DFT results

Calculations on the aqueous cleavage of the Si-O bond of Si(OH)3-OSiH3 (a cluster model of SiO2) by H2PO4⁻ (3 further explicit waters, etchant at 1 mol/L, associative path) with ωB97M-V/C-PCM//B3LYP-D4 (remark: this method missed its lab check; the change with temperature is unreliable) yield a log10 k (Eyring, per bond, k in s⁻¹, 80 °C, 1 M etchant) of 2.8 and a log10 k (Eyring, per bond, k in s⁻¹, 160 °C, 1 M etchant) of 2.6.
Calculations on the reaction in which H₃PO₄ cleaves the Zr–N bond of Zr(OH)₃-NH₂, a model fragment of an oxidised zirconium nitride surface, in an aqueous medium (3 extra explicit H2O, [etchant] = 1 M, incoming ligand coordinates to the metal first) with r2SCAN-D4/SMD//B3LYP-D4 (remark: this method missed its lab check; the change with temperature is unreliable; the metal has fewer neighbors than in many solids, so may react far more easily than its film; the metal may hold too few waters; ωB97M-V's barriers on metals are below measured ones) yield a log10 k (Eyring, per bond, k in s⁻¹, 80 °C, 1 M etchant) of 6.3 and a log10 k (Eyring, per bond, k in s⁻¹, 160 °C, 1 M etchant) of 7.4.
With r2SCAN-D4/SMD//B3LYP-D4, we obtain for the aqueous cleavage of the Ge-Ge bond of GeH2(GeH3)-GeH3 (a cluster model of germanium) by two HF (3 more waters included explicitly, 1 mol dm⁻³ etchant with its components already associated, proceeds directly with no adduct) (remark: this method missed its lab check; the change with temperature is unreliable; ωB97M-V's barriers for Ge and SiGe are far above those from measured etch rates) a lg(k/s⁻¹) per bond from Eyring theory at 80 °C and c(preassociated etchant) = 1 mol/L of -12.1.
Calculations on silicon oxidation by aqueous H₂O₂ in the cluster approximation (Si-Si bond of Si(OH)₃-SiH₃) (with 4 extra water molecules treated explicitly, 1 mol L⁻¹ etchant, oxidation via a multistep mechanism) with r2SCAN-D4/SMD//B3LYP-D4 (remark: this method missed its lab check; the change with temperature is unreliable) yield a log10 k (Eyring, per bond, k in s⁻¹, 80 °C, 1 M etchant) of 3.3.
With ωB97M-V/C-PCM//B3LYP-D4, we obtain for the aqueous cleavage of the Sn-O bond of Sn(OH)3-OSn(OH)3 (a cluster model of SnO2) by H2SO4 (3 further explicit waters, etchant at 1 mol/L, its parts already together, a path on which the metal first binds the new group) (remark: this method missed its lab check; the change with temperature is unreliable; the metal has fewer neighbors than in many solids, so may react far more easily than its film; the metal may hold too few waters; ωB97M-V's barriers on metals are below measured ones; forms with a further bridge, which can be much lower, were left out) a lg(k/s⁻¹) per bond from Eyring theory at 80 °C and c(preassociated etchant) = 1 mol/L of 3.3 and a lg(k/s⁻¹) per bond from Eyring theory at 160 °C and c(preassociated etchant) = 1 mol/L of 5.2.
With LC-ωPBE-D3(BJ)/SMD//B3LYP-D4, we obtain for the aqueous cleavage of the Si-N bond of Si(NHSiH3)3-NH2 (a cluster model of silicon nitride) by water (helped by acetic acid) (explicit solvation by 3 further H2O, 1 mol dm⁻³ etchant, by an associative mechanism) (remark: this method missed its lab check; the change with temperature is unreliable; ωB97M-V's Si-N barriers are far below those from measured etch rates) a log10 k (Eyring, per bond, k in s⁻¹, 80 °C, 1 M etchant) of 5.9.
Calculations on the reaction in which Br₂ in water oxidizes the indium–nitrogen bond of the InN model cluster In(OH)₂(H₂O)-NH₂ (with 3 extra water molecules treated explicitly, 1 mol L⁻¹ etchant, oxidation via a multistep mechanism) with ωB97M-V/C-PCM//B3LYP-D4 (remark: this method missed its lab check; the change with temperature is unreliable; rough, as its top isn't a saddle; the metal has fewer neighbors than in many solids, so may react far more easily than its film; the metal may hold too few waters; ωB97M-V's barriers on metals are below measured ones) yield a log10 k (Eyring, per bond, k in s⁻¹, 80 °C, 1 M etchant) of 3.5.
Calculations on the aqueous cleavage of the Si-H bond of SiH(SiH3)2-H (a cluster model of silicon) by HF (3 further explicit waters, etchant at 1 mol/L, associative path) with r2SCAN-D4/SMD//B3LYP-D4 (remark: this method missed its lab check; the change with temperature is unreliable) yield a log10 k (Eyring, per bond, k in s⁻¹, 80 °C, 1 M etchant) of -0.4.